DFT results

| Formula | Theory | Remark | Energy of dissociation at 0 K [eV] |
|---|---|---|---|
| gas-phase dissociation InMe2F⁻ → InMeF + CH3⁻ | ωB97M-V//ωB97X-D3(BJ) | not checked against measurements | 3.27 |
| PH(CF3)⁻ formation by gas-phase elimination of atomic H from PH2(CF3)⁻ | ωB97M-V//ωB97X-D3(BJ) | not checked against measurements; the ion is at best metastable | 0.79 |
| loss of O⁻ from gaseous RuO2(OH)⁻ to give RuO(OH) | ωB97M-V//ωB97X-D3(BJ) | not checked against measurements; unsure, as CCSD(T) disagrees; a ground state's spin is unsure | 5.82 |
| gas-phase dissociation SbH2Et⁺ → SbH2 + C2H5⁺ | ωB97M-V//ωB97X-D3(BJ) | not checked against measurements | 1.74 |
| loss of S⁻ from gaseous MoSF3⁻ to give MoF3 | ωB97M-V//ωB97X-D3(BJ) | not checked against measurements | 4.20 |
| the gas-phase dissociation SnOBr⁺ (rearranged) → SnO⁺ + Br | ωB97M-V//ωB97X-D3(BJ) | not checked against measurements | 2.57 |
| gas-phase release of a singly charged chlorine cation from SnFCl2⁺ to form SnFCl | ωB97M-V//ωB97X-D3(BJ) | not checked against measurements | 5.66 |
| gas-phase dissociation InCl2(NHtBu)⁺ → InCl(NHtBu)⁺ + Cl | ωB97M-V//ωB97X-D3(BJ) | not checked against measurements; the ion is at best metastable | 2.51 |
| gas-phase dissociation BCl(NMe2)2⁺ → BCl(NMe2)⁺ + NMe2 | ωB97M-V//ωB97X-D3(BJ) | not checked against measurements | 3.13 |
| gas-phase dissociation InMe2(OH2)⁻ (in loosely held pieces) → InMe2⁻ + H2O | ωB97M-V//ωB97X-D3(BJ) | not checked against measurements | 0.41 |
| the gas-phase dissociation As(OH)3⁺ → As(OH)2 + OH⁺ | ωB97M-V//ωB97X-D3(BJ) | not checked against measurements | 7.06 |
| gas-phase release of a singly charged chlorine cation from IrO2Cl2⁺ to form IrO2Cl | ωB97M-V//ωB97X-D3(BJ) | not checked against measurements; unsure, as CCSD(T) disagrees | 4.23 |
| the gas-phase dissociation SiMe2I2⁻ → SiMe2I + I⁻ | ωB97M-V//ωB97X-D3(BJ) | not checked against measurements | 1.09 |
| the gas-phase dissociation PtH2⁻ → PtH + H⁻ | ωB97M-V//ωB97X-D3(BJ) | not checked against measurements; includes a large, rough spin-orbit shift | 2.99 |
| the gas-phase dissociation WF6(NMe3)⁺ (in loosely held pieces) → WF5(NMe3) + F⁺ | ωB97M-V//ωB97X-D3(BJ) | not checked against measurements | 13.11 |
| the gas-phase dissociation RuCpMe(CO)2⁻ → RuCp(CO)2 + CH3⁻ | ωB97M-V//ωB97X-D3(BJ) | not checked against measurements | 2.35 |